HISS gives the P_{Si} defect in ZrSiO4 (space group I4_1/amd, No. 141) (N↑ − N↓ equivalent to 1 μB at q = -2 and 0 μB at q = -3, higher-lying local minimum at q = -3) (remark: one charge is never the lowest (negative U)) a mass-weighted displacement ΔQ between the charge states (-2/-3) of 2.68 amu^½ Å and a largest displacement of an atom between the charge states (-2/-3) of 0.40 Å.
optB86b-vdW on r2SCAN geometries predicts that the Hf_{Si} defect in TaSi2 (space group P6_222, No. 180) (remark: not checked against measurements) has a solution energy (against bulk Hf and bulk Si) of 1.67 eV.
rev-vdW-DF2 gives the transition state for diffusion of N into the Mo/Si-terminated tetragonal MoSi2(110) surface (9.3 N/nm² (5/cell), weakest-bound adatom, surface ↔ subsurface (≤ 2.15 Å deep), most stable site of each, rest on the surface) (remark: the layer reconstructs the surface, and other reconstructions may be lower; a whole plane shifted sideways, so it may depend on the slab's size) a height of N above the clean surface's top atoms of -0.53 Å, a distance from N to the nearest Si of 1.76 Å, a distance from N to the nearest Mo of 2.07 Å, a distance from N to the nearest other N of the layer of 2.54 Å and a Bader charge of N of -1.51 e.
HSE06 on r2SCAN geometries predicts that an O atom (bonded to 2 In and 2 Zn; 2.49 Å from the defect) at an O vacancy with one H 2.6 Å away (charge -1; as H on metal; the missing O was bonded to 2 In and 2 Zn; the metals nearest to the vacant site are Zn at 1.6 Å, In at 1.9 Å, In at 2.1 Å, Zn at 2.5 Å and Zn at 3.5 Å) in a-In–Ga–Zn–O with cation ratio In:Ga:Zn = 2:1:1 (remark: such values missed their lab check; a learned potential made the glass; metals trap two of the electrons, and in HSE06 such forms are almost never as stable as charge +1) has a quadrupole coupling C_Q of ¹⁷O of 2.47 MHz.
r2SCAN+rVV10 gives the reaction Cr* + NbCl5(g) → [1 Nb in Cr's place, with 2 Cl adsorbed]* + CrCl3(g) at a top Cr atom (originally bonded to 5 O) on bare Cr2O3(01-12) (1.32 nm² cell) (remark: not checked against measurements) a reaction energy of the conversion of -1.19 eV.
optB86b-vdW on r2SCAN geometries gives the Ir_{Zr} defect in ZrB2 (space group P6/mmm, No. 191) (chemical potentials bounded by the elemental phases or spontaneous vacancy formation, competing compounds not considered) (remark: not checked against measurements; may not be converged with the cell's size) a solution energy (Zr-rich, Ir from bulk Ir) of 5.42 eV and a solution energy (B-rich, Ir from bulk Ir) of 2.26 eV.
DFT (r2SCAN) predicts that the C_{O}–V_{O} complex in beta-Ga2O3 (space group C2/m, No. 12) (on O bonded to 3 Ga at 1.91 Å on average and O bonded to 4 Ga at 2.01 Å on average, magnetization 0 μB per cell at charge +2 and 1 μB per cell at charge +1, not the lowest-energy form at charge +2) (remark: one charge is never the lowest (negative U); the host also self-traps holes; such barriers missed their lab check, and real ones can be far lower) has a classical capture barrier from the configuration-coordinate curves (hole capture at charge +1) of 0.00 eV and a Marcus capture barrier (hole capture at charge +1) of 0.00 eV.
hybrid DFT (HSE06) predicts that C on Se's site beside C on Se's site in the same plane in free-standing monolayer 2H-WSe2 (remark: not checked against measurements) has a formation energy when neutral (from graphite and solid Se) of 6.59 eV.
DFT (r2SCAN) gives an O atom (bonded to 2 Ga and 2 Zn; 2.91 Å from the defect) at an O vacancy holding one H (charge +1; as H on metal; the missing O was bonded to 1 Ga and 2 Zn; nearest metals Ga at 1.8 Å, Zn at 1.9 Å, Zn at 2.4 Å, Zn at 3.3 Å and Zn at 3.6 Å) in amorphous GaZnO_x (Ga/Zn = 1/5) (remark: such values missed their lab check; a learned potential made the glass) a quadrupole coupling C_Q of ¹⁷O of -2.40 MHz and a field-gradient asymmetry η of 0.88.
RPBE//r2SCAN+rVV10 gives the reaction O-H* + SiH3(NsBu2) → O-SiH3* + HNsBu2 (first ligand exchange; NsBu2 = di-sec-butylamido) on amorphous SiO2 surface with 4.1 OH groups per square nanometer (1.45 nm² surface cell) (remark: not checked against measurements; one patch of a glass that a learned potential made) an adsorption energy before reaction (negative if bound) of 0.31 eV, a reaction energy (from the separated reactants to the separated products) of -0.77 eV, a reaction energy (from the separated reactants to the separated products, at the best site found) of -0.80 eV, a reaction energy (from the separated reactants to the adsorbed products, before desorption) of 0.02 eV and a desorption energy of the gaseous product of -0.79 eV.
PBEsol ΔSCF on r2SCAN+rVV10 geometries gives a Si atom (bonded to 4 Cl) of intact adsorbed SiCl4 on pristine (10-10) facet of β-phase Si3N4 (θ = 0.76 nm⁻²) (remark: its lab check passed, but had no case like this; at best metastable, as a reacted form is lower; less sure, as electrons probably drifted into a level that the hole pulls down) a core-level Si 2p3/2 binding energy (from the vacuum level of the adsorbate-free surface, calibrated to one measured line) of 109.88 eV and a core-level Si 2p3/2 binding-energy shift (relative to the substrate's own line) of 2.60 eV.
r2SCAN with a full core hole predicts that an O atom (neighbours Zn at 1.95 Å (which has 4 O), In at 2.09 Å (6 O), Zn at 2.18 Å (5 O), In at 2.19 Å (5 O)) in amorphous InZnO_x (In/Zn = 1/2) (sample 4, generated by quenching, no defect introduced, smeared by 1 eV, energy axis anchored to the peak position measured for ZnO) (remark: not checked against measurements; a learned potential made the glass) has a peak cross-section of the O K-edge absorption (1st of 2 peaks) of 0.86 Mb and a peak cross-section of the O K-edge absorption (2nd of 2 peaks) of 0.83 Mb.
DFT (r2SCAN) gives the C_{Ge}–N_{Ge} complex in Ge (at the measured lattice, charge -3, C1 symmetry, local vibrational mode: the 5th highest of 5) a share of the mode's kinetic energy (on the defect's N) of 0.51, a share of the mode's kinetic energy (on a Ge 2.13 Å from the defect's C) of 0.18, a share of the mode's kinetic energy (on the defect's C) of 0.09, a share of the mode's kinetic energy (on a Ge 1.86 Å from the defect's N) of 0.07, a share of the mode's kinetic energy (on a Ge 2.05 Å from the defect's C) of 0.03 and an angle of the motion from a ⟨110⟩ direction (for the defect's N) of 9 degrees.
DFT (r2SCAN) predicts that Se-doped AlP (F-43m, 3.8×10²⁰ cm⁻³, 1.56% of P sites substituted) (periodic dopant array, charge state q = 0, cell fixed to the undoped r2SCAN lattice, local symmetry -43m) (remark: not checked against measurements) has a mean nearest-neighbor distance of Se of 2.524 Å, a displacement of Se from the lattice site of 0.00 Å and a mean nearest-neighbor distance of the replaced atom in the undoped host of 2.372 Å.
hybrid DFT (HSE06) predicts that the Ca_{Ga}–Cd_{Ga} complex in GaN (charge -1, spin 1/2, about Cs symmetry, nucleus: Ca with 4 N at 2.21 to 2.25 Å, part of the defect, 2.24 Å from the atom with the most spin) (remark: the isotropic part lacks core polarization) has an isotropic ⁴³Ca hyperfine coupling a of -13.8 MHz and an axial ⁴³Ca hyperfine coupling b (A∥ = a + 2b) of -5.59 MHz.
hybrid DFT (HSE06) predicts that O on As's site next to interstitial H in zinc-blende GaAs (space group F-43m) (charge +1, spin 1/2, about Cs symmetry, nucleus: As with 4 Ga at 2.45 Å, 6.09 Å from the atom with the most spin, mean of 2 alike) (remark: this charge is never the stable one; the isotropic part lacks core polarization; in a test radical the isotropic part was over 25% off the all-electron value) has an isotropic ⁷⁵As hyperfine coupling a of 34.1 MHz and an axial ⁷⁵As hyperfine coupling b (A∥ = a + 2b) of 5.97 MHz.